Calculated properties

| Compound | Symmetry | Case | Method | Result |
|---|---|---|---|---|
| Ba2CrTaO6 | Fm-3m | temperature: 300 | PET-OMat, anharmonic (SCPH), on a structure that the potential relaxed and DFT didn't | lowest static mode wavenumber in the superlattice at 300 K from SCPH using a machine-learned force field 66 cm^-1; static frequency of the softest cell-doubling mode at 300 K (SCPH, machine-learned potential) 84 cm^-1; degree of anharmonicity at 300 K with zero-point vibrations included (SCPH, ML potential) 0.20; vibrational contribution to the free energy at 300 K by SCPH with a machine-learned force field (MLFF) 24.8 meV atom⁻¹; lowest temperature of dynamical stability from SCPH with an MLIP 0.0 K; anharmonicity measure σ^A at 300 K without zero-point motion (SCPH, machine-learned potential) 0.18 |
| silver bismuth disulfide | Fd-3m | temperature: 300 | PET-OMAD, anharmonic (SCPH) (on a structure that the potential relaxed and DFT didn't) | lowest static mode wavenumber in the superlattice at 300 K from SCPH using a machine-learned force field 27 cm^-1; static frequency of the softest cell-doubling mode at 300 K (SCPH, machine-learned potential) 27 cm^-1; SCPH anharmonicity score at 300 K computed with a machine-learned interatomic potential 0.40; vibrational contribution to the free energy at 300 K by SCPH with a machine-learned force field (MLFF) -52.2 meV atom⁻¹; lowest temperature of dynamical stability from SCPH with an MLIP 0.0 K |
| Pb2La2O7 | Fd-3m | temperature: 300 | PET-MAD, anharmonic (SCPH), on a structure that the potential relaxed and DFT didn't | lowest static mode wavenumber in the superlattice at 300 K from SCPH using a machine-learned force field 60 cm^-1; static frequency of the softest cell-doubling mode at 300 K (SCPH, machine-learned potential) 60 cm^-1; degree of anharmonicity at 300 K with zero-point vibrations included (SCPH, ML potential) 0.23; vibrational contribution to the free energy at 300 K by SCPH with a machine-learned force field (MLFF) 15.8 meV atom⁻¹; lowest temperature of dynamical stability from SCPH with an MLIP 0.0 K; anharmonicity measure σ^A at 300 K without zero-point motion (SCPH, machine-learned potential) 0.21 |
| NaCuTe | P4/nmm | temperature: 300 | PET-MAD, anharmonic (SCPH), on a structure that the potential relaxed and DFT didn't | lowest static mode wavenumber in the superlattice at 300 K from SCPH using a machine-learned force field 14 cm^-1; static frequency of the softest cell-doubling mode at 300 K (SCPH, machine-learned potential) 14 cm^-1; SCPH anharmonicity score at 300 K computed with a machine-learned interatomic potential 0.52; vibrational contribution to the free energy at 300 K by SCPH with a machine-learned force field (MLFF) -58.1 meV atom⁻¹; lowest temperature of dynamical stability from SCPH with an MLIP 200 K |